{"compound": "YSi2", "space_group": "P6/mmm", "method": "SCAN", "electronic density of states near the Fermi level (within about 0.2 eV) [states/eV per atom]": 0.552, "average electron speed at the Fermi level [10⁵ m/s]": 7.382}
{"compound": "SnAsS₃", "space_group": "No. 148", "method": "LDA", "hole conductivity effective mass (directional harmonic mean) [mₑ]": 0.696}
{"compound": "WSb₂", "space_group": "No. 140", "method": "LDA (VWN)", "calculated bandgap [eV]": 0.0}
{"compound": "Ta₂MnSe₄", "space_group": "No. 12", "system": "spins 120° spiral", "method": "optB86b-vdW", "electronic density of states near the Fermi level (within about 0.4 eV) [states/eV per atom]": 0.399, "maximum atom-resolved spin moment [μB]": 3.917, "E − E(FM start) [meV per Mn atom]": -48.01}
{"compound": "L12 titanium trialuminide", "system": "-1.5% biaxial strain in the (001) plane", "method": "WC", "electronic density of states near the Fermi level (within about 0.2 eV) [states/eV per atom]": 0.581, "average electron speed at the Fermi level [10⁵ m/s]": 5.214, "E(ε) − E(0) [meV per atom]": 5.105, "half-trace of the in-plane stress tensor (compression negative) [GPa]": -3.611}
{"compound": "arsenic trichloride", "space_group": "No. 148", "system": "at 6 GPa", "method": "r2SCAN+D3(BJ)", "average volume per atom [Å3/atom]": 22}
{"compound": "C₂₆H₁₂Br₄GaS₁₄", "space_group": "No. 11", "system": "-1.6% biaxial strain in the (001) plane", "method": "LDA", "electronic density of states near the Fermi level (within about 0.4 eV) [states/eV per atom]": 0.052}
{"compound": "RuAlCo", "space_group": "No. 25", "method": "LDA", "remark": "not the ground state", "total magnetic moment per atom [Bohr magnetons per atom]": 0.2}
{"compound": "PdIn₃Bi₃", "space_group": "No. 107", "method": "PET-OMAD-S (machine-learned potential)", "remark": "without LO-TO splitting", "highest Γ-point phonon frequency [1/cm]": 121}
{"compound": "ordered Ga₀.₅Al₀.₅Sb₀.₆₂₅As₀.₃₇₅", "space_group": "No. 156", "method": "optPBE-vdW", "average volume per atom [Å3/atom]": 28}
{"compound": "GeSiCSn", "space_group": "I212121", "system": "+2% uniaxial strain along [010], other dimensions held", "method": "evGW@r2SCAN", "calculated bandgap [eV]": 0.9}
{"compound": "Au3Al", "space_group": "I4/mmm", "method": "PET-OMAD-S (machine-learned potential)", "average volume per atom [Å3/atom]": 16}